DFT results

[r²SCAN] MgCdS2 (C2/m): electron mass (along b) = 0.26 m_e, electron mass (along c) = 0.33 m_e, electron mass (normal to the bc plane) = 0.63 m_e
[r²SCAN] tetragonal GaNi6Se2 (I4mm): states at the Fermi level = 0.53 per eV per atom